Calculations on Co2AlSi2 (space group P-3m1) with AM05 yield a near-Fermi-level density of states (DOS, window half-width ≈ 0.2 eV) of 0.293 states/eV per atom.